Calculated properties

[r²SCAN] Ba₃Ga₂Al₂ [#71]: hydrostatic bulk modulus = 27.0 GPa
[r²SCAN] La₃CoNi [#12]: hydrostatic bulk modulus = 31.9 GPa
[r²SCAN] Sc₃Hf₅ [#25]: hydrostatic bulk modulus = 85.9 GPa
[r²SCAN] MgRh₃(SO₄)₆ [#146]: hydrostatic bulk modulus = 64.2 GPa
[r²SCAN] NbO(AsO₄) [#33]: hydrostatic bulk modulus = 53.8 GPa
[r²SCAN+rVV10] MgAl2Te2Se2 [C2]: hydrostatic bulk modulus = 36.1 GPa
[r²SCAN+rVV10] Ag₂CdGeTe₂Se₂ [#5]: hydrostatic bulk modulus = 42.5 GPa
[r²SCAN] Ni8RuSe8 [Fm-3m]: hydrostatic bulk modulus = 115 GPa
[r²SCAN] Sr₃LaIn₂ [#26]: hydrostatic bulk modulus = 24.3 GPa
[r²SCAN] Hf₃Ni₈Ga [#160]: hydrostatic bulk modulus = 190 GPa
[r²SCAN] SrGaGeH [#156]: hydrostatic bulk modulus = 50.3 GPa
[r²SCAN] ScZrZnAl [#99]: hydrostatic bulk modulus = 96.5 GPa